Simulation summary

At the DFT (PBEsol) level, V₃NbN₄ (vanadium niobium nitride) (space group No. 221) shows a density of states within about 0.2 eV of the Fermi level of 0.816 states/eV per atom.

At the DFT (PBEsol) level, the Ti-Ta-Mo-Al compound TiTaMoAl (space group No. 99) shows a density of states within about 0.2 eV of the Fermi level of 0.508 states/eV per atom, a shear modulus (Hill average) of 78.85 GPa, a Young's modulus (Hill average) of 204.7 GPa, an elastic constant C11 of 276.8 GPa, an elastic constant C12 of 126.8 GPa and an elastic constant C13 of 121.2 GPa.

At the WC level, AlB2-type TaB2 (space group P6/mmm) shows a density of states within about 0.2 eV of the Fermi level of 0.322 states/eV per atom and a mean Fermi velocity of 8.921 10⁵ m/s.

According to DFT (PBE), the Ru-Ir compound RuIr (space group No. 166) has a density of states within about 0.2 eV of the Fermi level of 0.940 states/eV per atom and a mean Fermi velocity of 6.787 10⁵ m/s.

At the rev-vdW-DF2 level, CsCl-type RuSc shows a density of states within about 0.2 eV of the Fermi level of 0.943 states/eV per atom and a mean Fermi velocity of 5.184 10⁵ m/s.

At the r2SCAN meta-GGA level, AlB2-type VB2 (space group P6/mmm) (at 15 GPa) shows a density of states within about 0.2 eV of the Fermi level of 0.354 states/eV per atom and a mean Fermi velocity of 5.445 10⁵ m/s.

At the DFT (PBEsol) level, C15 Al₂Sc shows a density of states within about 0.2 eV of the Fermi level of 0.606 states/eV per atom, a Drude plasma energy (mean over directions) of 3.983 eV and a resistivity times mean free path, ρλ (mean over directions) of 13.90 10⁻¹⁶ Ω m².

According to LDA+SOC, MoW2 (space group I4/mmm) (on the lattice of NbW2) has a density of states within about 0.2 eV of the Fermi level of 0.515 states/eV per atom and a mean Fermi velocity of 6.837 10⁵ m/s.

According to DFT (PBE), PtMg (space group P213) has a density of states within about 0.2 eV of the Fermi level of 0.378 states/eV per atom.

According to r2SCAN meta-GGA, β-LiAl (space group Fd-3m) (+2% uniaxial strain along [110], other dimensions held) has a density of states within about 0.2 eV of the Fermi level of 0.134 states/eV per atom, an energy relative to the unstrained cell of 2.100 meV/atom and a uniaxial stress, positive in tension of 2.103 GPa.

At the DFT (PBEsol) level, VZrTiN₃ (vanadium zirconium titanium nitride) (space group No. 107) (cell parameters taken from HfZrTiN₃) shows a density of states within about 0.2 eV of the Fermi level of 0.618 states/eV per atom, a spin polarisation near the Fermi level of 25.91 % and a largest spin moment on one atom of 0.643 μB.

According to r2SCAN meta-GGA, PdCuSnSb (palladium copper tin antimonide) (space group No. 156) has a density of states within about 0.2 eV of the Fermi level of 0.347 states/eV per atom, a mean Fermi velocity of 9.449 10⁵ m/s, a Drude plasma energy (mean over directions) of 6.937 eV, a Drude plasma energy (in the basal plane) of 7.338 eV, a Drude plasma energy (along c) of 6.057 eV and a resistivity times mean free path, ρλ (mean over directions) of 10.61 10⁻¹⁶ Ω m².